Formula, Space group, System, Theory, Remark, Result
Cu3Au-type NbIr3, -, "Ir-site Cr (Cr_Ir), 1/24 substitution", r2SCAN-L, -, N(E) within ~0.4 eV of E_F 0.458 states/eV per atom; near-E_F spin polarization -3.06 %; net spin magnetic moment per cell 2.436 Bohr magnetons; maximum spin magnetic moment on a single atom 2.414 Bohr magnetons
Mo3VS6Se2, P3m1, -, rVV10, -, N(E) within ~0.4 eV of E_F 0.173 states/eV per atom; near-E_F spin polarization -31.41 %; maximum spin magnetic moment on a single atom 0.762 Bohr magnetons
Pt9ZnSn2, P4/mmm, "neutral Pt vacancy (V_Pt) (site 3 of 4), cell size N_atoms = 24", r²SCAN, "doubtful: the average over energy may be far from the value at the Fermi level itself, and can even change the other way", N(E) within ~0.4 eV of E_F 0.560 states/eV per atom
Sn2Si3Ge2C, Pm, -, LAK, -, N(E) within ~0.4 eV of E_F 0.081 states/eV per atom
MgTiIrPt, I-4m2, "Pt-site Ni (Ni_Pt), 1/8 substitution", r²SCAN, "doubtful: the average over energy may be far from the value at the Fermi level itself, and can even change the other way", N(E) within ~0.4 eV of E_F 0.352 states/eV per atom
fluorite-type platinum dialuminide, -, "Al-site Mn (Mn_Al), 1/16 substitution", GGA-PBEsol, -, N(E) within ~0.4 eV of E_F 0.428 states/eV per atom; near-E_F spin polarization -8.10 %; net spin magnetic moment per cell 3.88 Bohr magnetons; maximum spin magnetic moment on a single atom 3.666 Bohr magnetons
Ti3VWC5, R3m, -, HSE, -, N(E) within ~0.4 eV of E_F 0.284 states/eV per atom
Y5Al3C4, P4/mbm, "Si substituting for C (next to 1 Al), 1 in 16", r2SCAN-L, -, N(E) within ~0.4 eV of E_F 0.307 states/eV per atom